Simulation summary

Compound & Symmetry & Case & Functional & Remark & Work function [eV] \\
\hline
PtPdCu$_{2}$ & - & (110) thin film, thickness: approx. 8 Å & HSE06 & - & 5.25 \\
AgMnSe$_{2}$ & R3m, rhombohedral & (11$\bar{2}$0) surface, 5.5 Å thick film & r2SCAN & not the ground state & 5.17 \\
rock-salt NpS & - & (001) surface, 8.1 Å thick film & PBEsol+SOC & - & 2.81 \\
Sr$_{2}$Pd$_{2}$Ag & P4/mbm, tetragonal & (100) surface, 7.4 Å thick film & PBEsol & - & 2.58 \\
PoSe$_{3}$ & Im$\bar{3}$m, cubic & (001) surface, 8.8 Å thick film & HSE06 & - & 4.48 \\
Ti$_{2}$Ni$_{2}$Sn & P4$_{2}$/mnm, tetragonal & (100) surface, 10.1 Å thick film & GAM & - & 3.67 \\
BaSr$_{2}$Au$_{6}$ & - & (10$\bar{1}$0) thin film, t$_{film}$ ≈ 7 Å, surface ∥ parent {11-20}_hex & HSE06 & doubtful & 3.35 \\
ScAu$_{2}$Si & Cmcm, orthorhombic & (110) surface, 11.1 Å thick film & HSE06 & - & 4.76 \\
Au8CuGe2 & C2/m & (010) surface, 10.6 Å film & PBEsol & - & 5.00 \\
Ti$_{2}$Ag$_{3}$ & P4/nmm, tetragonal & (100) surface, 6.7 Å thick film & PBEsol & - & 3.86 \\
Pt$_{2}$PdNi$_{3}$ & P3m1, trigonal & (11$\bar{2}$0) surface, 4.0 Å thick film & WC & - & 4.76 \\
Ti$_{3}$Sn & Cmcm, orthorhombic & (110) surface, 10.0 Å thick film & HSE06 & - & 4.62 \\
Au$_{8}$Ga$_{3}$Sn$_{2}$ & C2/m, monoclinic & (100) surface, 6.7 Å thick film & r2SCAN & - & 4.53 \\
Mo$_{2}$CoNi$_{2}$Si$_{4}$ & P$\bar{3}$m1, trigonal & (10$\bar{1}$0) surface, 9.8 Å thick film & HSE06 & - & 4.59 \\
Fe$_{4}$Co$_{3}$ & I4/mmm, tetragonal & (100) surface, 7.0 Å thick film & PBEsol & - & 4.07 \\
LaFe & R$\bar{3}$m, rhombohedral & (11$\bar{2}$0) surface, 3.9 Å thick film & PBEsol & - & 3.07 \\